Computed values

crystal	symmetry	case	theory	remark	result
otherwise clean Si(111)-2×2 with adatoms	-	band of the bend of GeH bonded to three Si (mixed with the bend of SiH bonded to four Si; 2 modes per cell) at the reacting site before the step H* + H* → H2(g) (at an adatom and the nearest rest atom (Si-H and Ge-H)), 1.5 nm² cell	PBEsol	not checked against measurements	IR intensity per cell with the field normal to the surface 0.0 km/mol
the gas-phase ligand exchange NbH3Cp2 + AlCl3 → NbH3CpCl + AlCpCl2	-	-	PW6B95-D3(BJ)//ωB97X-D3(BJ)	not checked against measurements	H(TS) − ΣH(isolated starting reactants) at 298 K for step 2 of 2 on the singlet path 39.3 kJ/mol
(101) face of α-cristobalite (SiO₂) bearing 4.9 single silanols (≡Si–OH) per square nanometre	-	reaction Ge-O-H* + Ti(OMe)4 → Ge-O-Ti(OMe)3* + MeOH (next cycle's ligand exchange; following O-H* + GeCl4 → O-GeCl3* + HCl and then O-GeCl3* + H2O → O-GeCl2(OH)* + HCl and then O-GeCl2(OH)* + H2O → O-GeCl(OH)2* + HCl and then O-GeCl(OH)2* + H2O → O-Ge(OH)3* + HCl; the grafted Ge is bonded to one O of the surface), cell area 1.63 nm²	RPBE//r2SCAN+rVV10	not checked against measurements	adsorption energy prior to reaction (negative values indicate binding) 0.38 eV; final-state energy with the by-product desorbed, referenced to the isolated reactants 0.12 eV; final-state energy with the by-product desorbed, referenced to the isolated reactants (best site found) 0.08 eV; relative energy of the adsorbed product state before desorption (separated reactants = 0) 0.21 eV; E_des of the gas-phase product -0.09 eV
anatase TiO2	I41/amd	Y on Ti's site next to Y on Ti's site, charge -1, spin 1/2, about C1 symmetry, nucleus: O with 3 Ti at 1.91 to 1.99 Å, 2.6 Å from the atom with the most spin	HSE06	-	smallest-magnitude principal value of the ¹⁷O hyperfine tensor -4.96 MHz; ¹⁷O principal hyperfine coupling constant (middle by magnitude) -5.06 MHz; largest-magnitude principal value of the ¹⁷O hyperfine tensor -28.8 MHz; core-polarization contribution to the ¹⁷O isotropic hyperfine coupling constant 6.54 MHz
the reaction Al(N(CH3)2)2I* → Al(N(CH3)2)I* + N(CH3)2* on Al/Cu-terminated θ-CuAl2(101)	-	-	r2SCAN+rVV10//rev-vdW-DF2	the same calculation in rev-vdW-DF2 missed its lab check	Ea from the adsorbed reactant 0.63 eV; transition-state energy relative to the gas-phase reactant -2.20 eV
α-aluminium oxide	-	Ge_Al–Si_Al complex, charge -1, spin 1/2, about C3 symmetry, nucleus: O with 1 Si at 1.77 Å and 2 Al at 1.81 to 1.84 Å, 2.77 Å from the atom with the most spin, mean of 3 alike	HSE06	this charge is never the stable one	p-projected spin magnetization within the atom's PAW sphere 0.017 electrons
cubic indium sesquioxide	-	N_O–V_O complex, spin-polarized, total moment 1 μB at charge state +2 and 0 μB at charge state +1, not the lowest-energy structure but a metastable one at charge state +2	HISS	one charge is never the lowest (negative U); such barriers missed their lab check, and real ones can be far lower	classical activation energy for electron capture at charge +2, from the CC diagram 0.12 eV; Eb (Marcus), electron capture, q = +2 0.14 eV
MgZnO₂:W (space group Pmc2₁) with W substituting 12.5% of Zn, [W_Zn] = 2.6×10²¹ cm⁻³	-	ordered alloy, charge-neutral dopants repeated periodically, cell at the pristine-host r2SCAN lattice, dopant site symmetry m (Cs), spin-orbit omitted	r2SCAN	not checked against measurements; the host is distorted throughout the cell; another form is close in energy, and other methods may prefer it; the valence band edge is ill-defined	band centre of the lowest spin-minority W d band within the conduction band, measured from the valence band maximum 4.92 eV; bottom of the lowest minority-spin W d level in the conduction band, above the valence band edge 4.24 eV; top of the lowest W d level in the minority-spin channel of the conduction band above the valence band maximum 5.72 eV; percent occupancy of the lowest minority-spin W d resonant level in the conduction band 0.0 %; localisation on the W atom of the lowest minority-spin W d band in the conduction band 60 %